{"compound": "Al", "space_group": "Fm-3m", "system": "(001) surface, 10.0 Å film", "method": "optB88-vdW", "remark": "doubtful", "DOS within ~0.2 eV of E_F [states/eV per atom]": 0.450}
{"compound": "monoclinic Zn2Cd3S3Se2", "space_group": "Cm, no. 8", "system": "Vac_Cd^0 (site 1 of 3), 30-atom cell", "method": "DFT (PBE)", "remark": "doubtful: the moment doesn't fit the electron count, so bands are partly filled on this k-mesh", "calculated widest gap in the density of states around E_F [eV]": 0.914, "calculated occupied-unoccupied gap [eV]": 0.000}
{"compound": "monoclinic Re2SiGe", "space_group": "P2_1, no. 4", "method": "DFT (PBEsol)", "mean atomic volume [Å^3/atom]": 14.1}
{"compound": "trigonal SnGeSi", "space_group": "P3m1, no. 156", "system": "B_Si (next to 1 Ge and 3 Si), 25% B", "method": "DFT (r2SCAN)", "DOS within ~0.4 eV of E_F [states/eV per atom]": 0.194}
{"compound": "trigonal Ge3Si", "space_group": "P3m1, no. 156", "system": "(11-20)-oriented surface, 8.0 Å film, hydrogen-capped", "method": "DFT (PBE)", "nucleus-to-nucleus film thickness excluding hydrogen atoms [Å]": 6.005, "d_min (non-H atoms only) [Å]": 2.414}
{"compound": "orthorhombic Ni3CoSi8", "space_group": "Cmmm, no. 65", "system": "Mn_Ni (site 1 of 2), 1 in 6", "method": "DFT (PBEsol)", "substitution energy E_sub [eV]": 0.31}
{"compound": "tetragonal NiIr2Si6", "space_group": "I4/mmm, no. 139", "system": "(1 0 0)-oriented surface, 3.9 Å film", "method": "DFT (PBEsol)", "average nearest-neighbour interatomic distance [Å]": 2.336, "film thickness t from the outermost nuclear positions [Å]": 2.966, "minimum distance between any two atoms [Å]": 2.317}
{"compound": "Ru", "system": "(001) film, about 9 Å thick, with Ir for the outermost Ru", "method": "DFT (PBE)", "work function Φ [eV]": 5.39}
{"compound": "tetragonal BiSi2NbO8", "space_group": "I-4m2, no. 119", "system": "(1 0 0)-oriented surface, 10.3 Å film", "method": "DFT (PBE)", "E_surf [J m⁻²]": 0.36}
{"compound": "monoclinic NbTa4C5", "space_group": "C2/m, no. 12", "method": "DFT (r2SCAN)", "mean atomic volume [Å^3/atom]": 11.2}
{"compound": "monoclinic NbTaC2", "space_group": "C2/m, no. 12", "system": "(1 0 0)-oriented surface, 11.1 Å film", "method": "RPBE", "work function Φ [eV]": 3.30}
{"compound": "trigonal Al2GaN3", "space_group": "P-3m1, no. 164", "system": "(11-20)-oriented surface, 4.4 Å film", "method": "PBEsol+D3", "remark": "doubtful: it includes the strain energy of another functional's geometry", "E_surf [J m⁻²]": 3.52}
{"compound": "rhombohedral MgGeSi2O6", "space_group": "R3, no. 146", "system": "atomically thin sheet, 1 layer", "method": "rev-vdW-DF2", "average nearest-neighbour interatomic distance [Å]": 1.823, "thickness t measured between outermost atomic centres [Å]": 3.431, "a-axis lattice constant [Å]": 4.764}
{"compound": "monoclinic VLuS6", "space_group": "Pm, no. 6", "method": "PBE+D3(BJ)", "enthalpy of formation [eV atom⁻¹]": -0.98}
{"compound": "tetragonal TiHfSiGeO8", "space_group": "I-4m2, no. 119", "method": "SevenNet-l3i5 (machine-learned potential)", "θ_D from the mean sound velocity [K]": 587.5}
{"compound": "monoclinic AlGa3N4", "space_group": "Cm, no. 8", "method": "DFT (PBEsol)", "calculated widest gap in the density of states around E_F [eV]": 2.369, "calculated occupied-unoccupied gap [eV]": 2.369, "expt.": "Al0.25Ga0.75N (alloy): optical gap 4.2 eV (film, nanostructure, 10 K, approximate absorption edge, waveguide layer in GaN quantum dot heterostructure, photoluminescence excitation)"}
{"compound": "trigonal GaInNAs", "space_group": "P3m1, no. 156", "system": "(11-20)-oriented surface, 5.6 Å film", "method": "DFT (r2SCAN)", "calculated smallest direct gap [eV]": 0.866}
{"compound": "Ti", "space_group": "P6/mmm", "system": "(0001) surface, 14.9 Å film", "method": "DFT (PBE)", "DOS within ~0.2 eV of E_F [states/eV per atom]": 1.035}
{"compound": "tetragonal MgF2", "system": "(1 1 0)-oriented surface, 9.8 Å film", "method": "HSE06@PBE", "electron affinity (EA) [eV]": 2.48}
{"compound": "TaVN2", "space_group": "P-6m2", "system": "(11-20) surface, 7.1 Å film", "method": "DFT (r2SCAN)", "remark": "doubtful", "DOS within ~0.2 eV of E_F [states/eV per atom]": 0.182, "spin polarization around the Fermi energy [%]": 40.89, "maximum atom-resolved spin moment [μ_B]": 1.410}
{"compound": "monoclinic LiSbS2", "space_group": "C2/c, no. 15", "system": "(0 0 1)-oriented surface, 5.5 Å film", "method": "DFT (PBEsol)", "remark": "doubtful", "E_surf [J m⁻²]": 0.24}
{"compound": "rhombohedral PbGeCSi", "space_group": "R3m, no. 160", "system": "(11-20)-oriented surface, 7.6 Å film", "method": "DFT (PBEsol)", "remark": "doubtful", "DOS within ~0.2 eV of E_F [states/eV per atom]": 0.161}
{"compound": "KF", "system": "(110) film, about 11 Å thick", "method": "DFT (PBEsol)", "a-axis lattice constant [Å]": 3.747, "length of lattice vector b [Å]": 5.299, "average nearest-neighbour interatomic distance [Å]": 2.573, "thickness t measured between outermost atomic centres [Å]": 9.253}
{"compound": "Fe", "space_group": "Fm-3m", "system": "neutral H interstitial, 27-atom cell, from the pure elements", "method": "SevenNet-0 (machine-learned potential)", "E_f [eV]": 0.54}